DFT results

Calculations on SrSe(100) [Fm3̄m] grown on Sr₂TiO₄(001) [I4/mmm] with r²SCAN+rVV10 yield a work of interfacial separation of 0.457 J m⁻², a smallest cross-interface atomic separation of 2.45 Å and an interfacial dipole energy of 0.843 eV.